DFT results

* niobium disilicide (P6_222), freestanding [0001]-oriented nanowire, 1.01 nm in diameter,, 36 atoms per repeat, as Nb12Si24, 300 K, current along the wire: RPBE on rescaled r²SCAN geometries (remark: not checked against measurements; partly reconstructed from the ideal cut; functionals differ widely on its moments; its moments gain little, and may vanish with more k-points) G_ball 3.41 G₀, specific ballistic conductance G_b/A 0.325 ×10¹⁵ S/m², area-normalized ballistic conductance relative to bulk 0.956, conductivity normalised by its bulk value at the same constant τ 0.310